Compound & Case & Method & Remark & Log10 of the equilibrium fractional coverage by the intact molecule, ignoring reactions (250 °C) \\
\hline
(101) face of α-cristobalite (SiO$_2$) bearing 4.9 OCH$_3$ groups per square nanometer & aniline adsorbed, surface cell area 1.63 nm², p = 10 Pa & transition-state theory on rev-vdW-DF2//r²SCAN+rVV10 & not checked against measurements & -8.1 \\